DFT results

According to r²SCAN, oxygen vacancy near the a-La$_{2}$O$_{3}$/a-SiO$_{2}$ interface (3.1 Å into the amorphous La2O3 from interface 1, at a site bonded to 4 La) (remark: one site in one model; shallow levels aren't counted; a charge may be bound only by the small cell; a lower structure may be missing) has a q(E$_{F}$ = E$_{VBM}$), a-La$_{2}$O$_{3}$ of 2 e and a most stable charge state when E$_{F}$ lies at the CBM of a-La$_{2}$O$_{3}$ of -1 e.